Computed values

a near-interface Ga dangling bond (three N neighbours) with an extra H, Al2SiO5 on GaN(0001) (0.8 Å into the GaN from interface 1, the Ga face, (0001), of GaN against Al2SiO5) was studied in r2SCAN (remark: one site in one model; this method missed its lab check), where its Ga–H separation at charge state 0 equals 1.528 Å, its harmonic Ga-H stretch wavenumber, charge state 0 equals 2129 cm⁻¹, its anharmonic ν̃(Ga–H) stretch, charge state 0 equals 2085 cm⁻¹, its harmonic Ga–²H stretching frequency, charge state 0 equals 1516 cm⁻¹ and its anharmonic Ga–D stretching-mode wavenumber (q = 0) equals 1494 cm⁻¹.